DFT-HSE06 predicts that Nb substituting for Al in corundum (Al$_2$O$_3$) (charge 0, spin 1, about C3 symmetry, nucleus: O with 3 Al at 1.84 to 2.01 Å and 1 Nb at 2.12 Å, 2.12 Å from the atom with the most spin, mean of 3 alike) has a ¹⁷O HFC principal value A$_{ii}$ (lowest in magnitude) of -0.78 MHz, an oxygen-17 hyperfine interaction tensor eigenvalue with the middle absolute value of 1.28 MHz, a largest-magnitude principal value of the ¹⁷O hyperfine tensor of -3.63 MHz and a core-polarisation term of the isotropic ¹⁷O HFCC of 0.71 MHz.

r²SCAN ΔSCF on r²SCAN+rVV10 geometries predicts that an O atom (in C4H10AlO; bonded to C and Al; accepting an H bond from O) of the adsorbed product of the step O-H* + AlMe2(OiPr) → O-AlMe(OiPr)* + CH4 on hydroxylated anatase TiO$_2$ (001) facet with 4.7 singly coordinated OH groups per nm² (coverage 0.78 per nm²) (remark: its lab check passed, but had no case like this; the real surface's full reconstruction is left out; the product may have lower forms) has a binding energy E$_b$ of the oxygen 1s level with respect to the vacuum level of the surface without adsorbates (calibrated to one measured line) of 536.91 eV, a XPS chemical shift of O 1s from the substrate component of 1.26 eV, an O 1s initial-state shift vs. the substrate line of -0.39 eV and a final-state contribution to the O 1s core-level shift relative to the substrate peak of 1.65 eV.

r²SCAN+rVV10 predicts that the reaction Zn(hfac)* + F* → Zn vacancy + ZnF(hfac)(g) at a top Zn atom (originally bonded to 5 F) on (101) facet of ZnF$_2$ (1.32 nm² cell) (remark: not checked against measurements) has an E$_{des}$(etch product) of 3.91 eV.

DFT-HSE06 predicts that In on Hf's site next to a vacancy of O in monoclinic HfO2 in P21/c (in its lowest form at each charge) (remark: not checked against measurements) has a (+1/−1) charge transition level above the VBM of 3.53 eV, a pressure coefficient of ε(+1/-1) − E$_V$ of -2 meV/GPa and a d(E$_C$ − E$_T$)/dp, +1/-1 level of 2 meV/GPa.

DFT-HSE06 predicts that vanadium substituting for Ga in AlGaSb$_2$ in #115 (an ordered alloy) (remark: spin-orbit coupling matters here, and is left out; less sure for a partly filled d or f shell; this method missed its lab check) has a (0/−1) charge transition level above the VBM of 0.74 eV and a (0/−1) charge transition level below the CBM of 0.35 eV.

DFT-HSE06 gives an O atom (bonded to 3 Ge at 1.92 to 2.02 Å; 2.0 Å from the defect's centre; 4.9 Å into the amorphous GeO2 from the interface) at a Ge dangling bond (backed by three O) (charge +1; 4.4 Å into the amorphous GeO2 from the interface) in a stack of GeO$_2$ layer on the (001) surface of germanium (remark: one small model of the interface; atoms move off their sites) a q$_{IAO}$(O) in the ground state of -0.78 e.

LAK on r²SCAN geometries predicts that an In atom (bonded to 5 O; to 6 O without the defect; 2.20 Å from the defect) at an O vacancy holding two H (charge +2; as one H on metal and a hydroxyl; the missing O was bonded to 2 In, 1 Ga and 1 Zn; nearest metals Zn at 2.0 Å, In at 2.2 Å, In at 2.3 Å, Ga at 2.5 Å and In at 3.4 Å) in non-crystalline In–Ga–Zn oxide with [In]:[Ga]:[Zn] = 1:2:1 (remark: such values missed their lab check, which had only other elements; a learned potential made the glass) has a ¹¹⁵In quadrupolar coupling constant C_Q of 217 MHz.

DFT (LDA) gives an uncharged 180° domain wall in an SnS-type monolayer of PbGeSe$_2$ (Ge and Se above, Pb and Se below) (started between two rows, two walls per 10 cells) (remark: not checked against measurements; the wall may be at a saddle, and functionals differ widely) a domain-wall energy per unit length (negative when stripes are favoured) of 34.75 meV/Å, a DW thickness via the steepest gradient between neighbouring rows of 4.3 Å and a peak polar displacement between the walls normalised to that of the uniformly polarised layer of 1.02.

r²SCAN+rVV10 predicts that HNMe2 adsorbed on fluorinated MgO(111), with 13.1 bridging F per nm² (coverage 1.09 per nm², intact) has a minimum nonbonded N(ads)···Mg(surf) distance of 3.00 Å.

rev-vdW-DF2 predicts that an ordered monolayer of the phosphonic acid C2H7O3P (R-PO(OH)2 → RPO3H* + H*, R = ethyl, H* on a surface anion) on bare AlN(10-10) (4.32 molecules per nm², 2 per cell) (remark: this kind of calculation missed its lab check; such changes were mostly too negative; protons moved, so the layer isn't quite the equation's product; the molecules pull a cation off the surface, and may etch it) has a work function shift ΔΦ on coating (vacuum-level step, excluding band bending) of -0.70 eV.

r²SCAN+rVV10 predicts that anatase TiO2 with 1 V for Ti and 1 N for O in 16 formula units (lowest arrangement found, stress-free) (remark: this method missed its lab check; these methods wrongly put other TiO2 phases below rutile) has an energy relative to rutile of 0.2 meV per formula unit.

r²SCAN+rVV10 predicts that polar orthorhombic Hf$_{0.5}$Zr$_{0.5}$O$_2$ (space group Pca2_1) with 3.12% of the cations replaced by Y and 1.56% of the anions replaced by F (stress-free, one quasi-random Zr16Hf15YO63F cell) has an average volume per cation of 33.70 Å³ and a mean polar displacement of the anions from their fluorite sites of 0.285 Å.

rev-vdW-DF2 gives the elementary step CH$_3$OH* → CH$_2$OH* + H* on the Rh(111) surface precovered by 2.5 Me-amd nm⁻² (1.57 nm² cell, Me-amd: N,N'-dimethylacetamidinate) a d$_{TS}$(C-H), breaking bond of 1.52 Å, a magnitude of the imaginary frequency at the transition state in the rigid-slab approximation of 922 1/cm, a q$_{Bader}$(ads) at the TS of -0.08 e and a ZPE correction to the forward barrier of -0.16 eV.

r²SCAN+rVV10 gives a Cl atom (in Cl3W; bonded to W) of reacted WCl6 (split into Cl3W (on Si and Ti) and 3 × Cl (on Ti)) on clean C54-TiSi$_2$(001) (coverage 0.64 per nm²) (remark: the thin slab distorts; the surface is metastable, as it has a lower form; other products may be lower) an internuclear distance of the chlorine-tungsten bond of 2.32 Å and a z coordinate relative to the highest non-hydrogen atom of the slab without adsorbate of 4.0 Å.

r²SCAN+rVV10 on rescaled rev-vdW-DF2 geometries predicts that subsurface interstitial C under the ferromagnetic Co(0001) surface (2.1 C atoms/nm², most stable site 2.15 to 4.3 Å deep) (remark: the same calculation in rev-vdW-DF2 missed its lab check on pure metals) has a reaction energy for CH$_4$(g) → C(absorbed) + 2 H$_2$(g) (negative if exothermic) of 2.45 eV and an energy referenced to carbon adsorbed on the surface of -0.08 eV.

r²SCAN ΔSCF gives a Si–B defect pair ($\mathrm{Si_{C}}$–$\mathrm{B_{C}}$) in C in #227 (charge +1, atom: C with 1 B at 1.53 Å and 3 C at 1.53 to 1.61 Å, 1.5 Å from the defect) (remark: such values missed their lab check; one k-point can split like atoms by about 0.3 eV; less sure, as charge may have moved towards the hole) a C 1s core-level binding energy shift from the defect-free crystal of 0.40 eV and a ΔE$_B$(C 1s) due to final-state effects (vs. the pristine host) of -0.24 eV.

DFT-HSE06 predicts that Zn substituting for Hf in ZrHfO$_4$ in #7 (polar orthorhombic phase, Hf and Zr in alternate (001) planes, charge -1, spin 1/2, about C1 symmetry) (remark: this charge is never the stable one) has a spin population summed over all Hf atoms of -0.01 electrons, a spin population summed over all O atoms of 1.03 electrons, a spin population summed over all Zn atoms of 0.00 electrons and a spin population summed over all Zr atoms of -0.02 electrons.

DFT-r2SCAN gives K substituting for Ni in Al$_3$Ni$_2$ in #164 a q$_{Bader}$(K) of 0.46 e, a μ(K) of 0 μ_B, an Ω$_{rel}$ of 23.0 Å³, a shortest K-Al interatomic distance of 2.42 Å and a shortest K-Ni interatomic distance of 3.05 Å.

DFT-r2SCAN gives an additional Be atom in organosilicate glass (SiCOH) with a 25% fraction of CH$_2$ bridging groups (mean over cells' lowest sites) (remark: not checked against measurements; the glass is a bond-switching model) a (+2/0) charge transition level above the VBM of 2.09 eV.

DFT-r2SCAN predicts that an In atom (with a share of the trapped electrons; neighbours O at 2.09, 2.19, 2.27 and 2.56 Å; nearest metal In at 3.20 Å; 1.71 Å from the defect) at an O vacancy with one H 3.4 Å away (charge -1; as H on metal; the missing O was bonded to 3 In and 1 Zn; the metals nearest to the vacant site are In at 1.7 Å, In at 2.0 Å, In at 2.4 Å, In at 2.5 Å and Zn at 3.7 Å) in amorphous InZnO_x (In/Zn = 5/1) (remark: a learned potential made the glass; the structure isn't a minimum in HSE06; it may ionize in a larger cell; metals trap two of the electrons, and in HSE06 such forms are almost never as stable as charge +1) has an excess s-electron population in the atomic sphere over that of the same atom in the absence of the defect of 0.17.

rev-vdW-DF2 gives the surface step CH$_3$OH* + Cl* → CH$_3$O* + HCl* on an Ru(0001) slab carrying 5.9 preadsorbed Cl atoms per nm² (1.02 nm² cell) (remark: not checked against measurements) a ΔE of reaction with adsorbates at infinite separation of 1.03 eV.

transition-state theory on r²SCAN+rVV10 gives the reaction Si-O + NH3 → Si-NH2 + H-O of one molecule with one Si-O bond in non-crystalline HfSiO$_4$ (at one 1.59 Å bond picked as typical, with the attacked Si bonded to 4 O, and the leaving O to 1 Si and 1 Hf at an angle of 157° to the bond) (remark: not checked against measurements; a learned potential made the glass; other bonds change too; may be several orders of magnitude too high; the search is unsure in glasses with a metal; the attacked bond doesn't fully break; a higher saddle may lie on the way; no tunnelling or back reaction) a log10 per-bond rate (s⁻¹, equilibrated with 1 bar of gas, 25 °C) of -40.6.

RPBE predicts that one W atom adsorbed on two Pd monolayers grown pseudomorphically on Mo(110) (remark: not checked against measurements; the adatom is metastable, as it's lower once it enters or rearranges the surface; it may sink or react before it hops; the adatom is partly embedded, or the surface buckles under it; probably depends on the cell's size; the added element's arrangement is assumed) has a surface exchange barrier of 0.251 eV.

TASK on r²SCAN geometries gives Br-doped wurtzite CdSe (P6₃mc) with 6.25% of the Se sites replaced by Br (1.1×10²¹ cm⁻³) (periodic array of neutral dopants, at the undoped r2SCAN+rVV10 lattice, no spin-orbit coupling) (remark: not checked against measurements) a ΔE$_V$ on doping (host-core aligned) of -0.047 eV, a valence-band-edge spectral weight after doping of 87 %, a Br contribution to the valence band maximum of 0.3 %, an energy shift of the bottom of the conduction band on doping, with the cores of the host atoms lined up of -0.153 eV, a spectral weight retained by the conduction band edge of 99 % and a CBM weight on Br of 1.6 %.

DD-r²SCAN predicts that P on Si's site next to a vacancy of C in 4H-SiC in P63mc (on the quasi-cubic site of C and the quasi-cubic site of Si, net spin 0 μB at charge +1 and 1 μB at charge 0, in a metastable form at charge +1) (remark: such values missed their lab check) has a free-to-bound emission linewidth at 0 K (hole capture in charge state 0) of 0.37 eV.

DFT-r2SCAN predicts that interstitial O next to interstitial O in zinc-blende SiGe in F-43m (an ordered alloy, charge 0, Cs symmetry, local vibrational mode: the 5th highest of 7, mostly of atoms other than the defect's O and O) has a wave number within the harmonic approximation of 459 1/cm, a harmonic mode frequency ω (¹⁸O/¹⁸O defect instead of ¹⁶O/¹⁶O) of 458 1/cm and a harmonic wavenumber for ²⁸Si → ³⁰Si substitution at a site 1.61 Å from the O atom of the defect of 447 1/cm.

DFT-HSE06 predicts that hydrogen interstitial near the heterointerface of an amorphous Y$_2$O$_3$ film on amorphous SiO$_2$ (1.3 Å into the amorphous SiO2 from interface 1, bonded to 1 O at charge +1, bonded to 1 Si at charge -1) (remark: one site in one model; a metastable level; includes a wider rearrangement of the stack; not converged with the cell's size; this method missed its lab check; includes rebonding) has an ε$_{vert}$(0→-1) − E$_{VBM}$(a-Y$_2$O$_3$) of 5.33 eV, a lattice relaxation energy following the vertical 0 → -1 transition of 4.57 eV and a ΔQ (0/-1) of 17.2 amu^½ Å.

DFT-r2SCAN predicts that a vacant Si site near the boundary between SiO$_2$ and a Si(111) substrate (0.7 Å into the Si from interface 2, at a site bonded to 1 O + 3 Si) (remark: one site in one model; not converged with the cell's size; the same calculation in HSE06 missed its lab check) has a disproportionation energy U_eff for 2 D^q → D^(q+1) + D^(q−1), q = 0 of 1.79 eV and a disproportionation energy U_eff for 2 D^q → D^(q+1) + D^(q−1), q = -1 of 0.45 eV.

CCSD(T)//ωB97X-D3(BJ) gives the insertion reaction Pt(CH$_3$)$_2$(CO)$_2$ + SiCl$_2$ → Pt(SiCl$_2$CH$_3$)(CH$_3$)(CO)$_2$ in the gas phase (remark: the same calculation in ωB97M-V missed its lab check on activation energies; its basis overbinds saddles with such heavy atoms, so the barrier is probably too low) an activation enthalpy at 298 K relative to the separated reactants on the singlet surface of -17.1 kJ mol⁻¹.

TASK predicts that an O vacancy near the interface of amorphous ZrO2 on amorphous Al2O3 (5.4 Å into the amorphous ZrO2 from interface 1) (remark: one site in one model; shallow levels aren't counted; a lower structure may be missing) has a preferred charge state for a Fermi level at the valence band top of amorphous ZrO$_2$ of 2 e and a thermodynamically stable charge state for E$_F$ at the a-ZrO$_2$ CBM of 0.00 e.

PBEsol on r²SCAN geometries predicts that Cr migration by the vacancy mechanism in RuAl in Pm-3m (on Al's site, paired with a vacancy of Al) (remark: the same calculation in r2SCAN missed its lab check; the vacancy wasn't relaxed in its final electronic state) has a diffusion activation energy at constant vacancy concentration of 3.51 eV.

r²SCAN on HSE06 geometries gives a S–C defect pair ($\mathrm{S_{O}}$–$\mathrm{C_{O}}$) in monoclinic Ga$_2$O$_3$ (charge +1, spin 1/2, on the O site with 3 Ga at a mean 1.91 Å and the O site with 3 Ga at a mean 1.91 Å, about C1 symmetry, nucleus: Ga with 5 O at 1.92 to 2.02 Å, 2.64 Å from the atom with the most spin) (remark: this charge is never the stable one) a ⁶⁹Ga quadrupolar coupling constant C$_Q$ of 31.9 MHz and a N↑ − N↓ in the atom's Voronoi cell of 0.026 electrons.